TiS₂ (titanium(IV) sulfide), 2D sheet; GGA-PBEsol; ΔH_f: -1.41 eV/atom
Ruddlesden-Popper Sr₃Fe₂O₆; PET-OMat-S (machine-learned potential); atomic volume: 14.4 Å3/atom
trigonal TiSe₂ (titanium(IV) selenide) (P3̄m1), using the HfSe₂ cell parameters; LDA (VWN) (remark: doubtful); average DOS within approximately ±0.2 eV of the Fermi level: 0.299 states/eV per atom
orthorhombic Mo₃CB₂ (Amm2); GGA-PBEsol; average DOS within approximately ±0.4 eV of the Fermi level: 0.455 states/eV per atom
HfZrTi2Si4 (Pmmm); GGA-PBE; average DOS within approximately ±0.2 eV of the Fermi level: 0.550 states/eV per atom
orthorhombic CdHg₂Se₂Te (Imm2), using the CdPb₂Se₂Te cell parameters; GGA-PBEsol; average DOS within approximately ±0.2 eV of the Fermi level: 0.549 states/eV per atom
Bi₂S₃ (bismuth trisulfide), 2D sheet, under an in-plane biaxial strain of +1%; PET-OMat-S (machine-learned potential); softest optical mode frequency at q = 0 (negative if unstable): 38.17 cm^-1
cubic MgAl₂ (Fd3̄m), -0.75% isotropic strain within the (001) plane; GGA-PBEsol (remark: without LO-TO splitting); highest optical phonon frequency at Γ: 445 cm^-1